DFT results

A neutral As atom on Ge's site in Cl-covered Ge(110) (1.36 nm² cell) was studied in r2SCAN+rVV10 (remark: this method missed its lab check; includes the strain of a crowded layer; its electronic state is in doubt), where its segregation energy from the sixth atomic layer to the third atomic layer (negative if favourable) equals -0.08 eV.